Computed values

r2SCAN predicts that non-crystalline (ZrO₂)₀.₆₉₈(TiO₂)₀.₂₆(Ta₂O₅)₀.₀₄₂ (remark: a learned potential made the glass) has a static dielectric constant of 24.5.
r2SCAN predicts that non-crystalline (SnO₂)₀.₄₆₅(In₂O₃)₀.₁₇(SiO₂)₀.₂₇₇(Ga₂O₃)₀.₀₈₈ (remark: a learned potential made the glass) has a static dielectric constant of 11.7.
r2SCAN predicts that amorphous Hf76Al14Si5Zr5 oxynitride with 33% N (remark: a learned potential made the glass) has a static dielectric constant of 21.7.
r2SCAN gives amorphous In78Si22 oxide (remark: a learned potential made the glass) a static dielectric constant of 14.1.
r2SCAN predicts that non-crystalline Si₀.₅₉Al₀.₂₅La₀.₁₆O₁.₁₅₄N₀.₄₂₇ (remark: a learned potential made the glass) has a static dielectric constant of 9.70.
r2SCAN gives non-crystalline (Al₂O₃)₀.₅₈₅(B₂O₃)₀.₃₀₂(MgO)₀.₁₁₃ (remark: a learned potential made the glass) a static dielectric constant of 7.41.
r2SCAN predicts that non-crystalline (ZnO)₀.₈₅₁(In₂O₃)₀.₁₄₉ (remark: a learned potential made the glass) has a static dielectric constant of 14.4.
r2SCAN gives amorphous Si58Al33B9 oxynitride with 45% N (remark: a learned potential made the glass) a static dielectric constant of 7.87.
r2SCAN gives non-crystalline (In₂O₃)₀.₃₃₆(SnO₂)₀.₅₀₇(Ga₂O₃)₀.₁₅₇ (remark: a learned potential made the glass) a static dielectric constant of 14.9.
r2SCAN predicts that amorphous Zn41Mg30Ge19Sn10 oxide (remark: a learned potential made the glass) has a static dielectric constant of 10.6.
r2SCAN predicts that amorphous As41Ge28Se31 (remark: a learned potential made the glass) has a static dielectric constant of 13.6.
r2SCAN predicts that non-crystalline (ZnO)₀.₅₁₉(In₂O₃)₀.₂₃₅(SiO₂)₀.₂₄₇ (remark: a learned potential made the glass) has a static dielectric constant of 12.4.
r2SCAN predicts that non-crystalline Si₀.₈₇Ba₀.₁₃O₀.₆₆N₀.₈₀₇ (remark: a learned potential made the glass) has a static dielectric constant of 8.40.
r2SCAN predicts that non-crystalline (HfO₂)₀.₇₈₈(Al₂O₃)₀.₂₁₂ (remark: a learned potential made the glass) has a static dielectric constant of 15.3.
r2SCAN predicts that non-crystalline La₀.₆₈Si₀.₁₇Hf₀.₁₅O₁.₄₄₆N₀.₁₄₃ (remark: a learned potential made the glass) has a static dielectric constant of 21.0.
r2SCAN gives non-crystalline (SnO₂)₀.₇₅(Al₂O₃)₀.₁₉(ZnO)₀.₀₆ (remark: a learned potential made the glass) a static dielectric constant of 13.5.